Simulation summary

When scheelite gadolinium lithium fluoride is calculated with rVV10, the orientation-averaged shear modulus G is 29.9 GPa, the Young's modulus of a randomly oriented polycrystal is 80.0 GPa, the orientation-averaged Poisson's ratio is 0.336, the stiffness matrix element C11 is 112 GPa, the stiffness matrix element C12 is 56.4 GPa and the stiffness matrix element C13 is 63.4 GPa.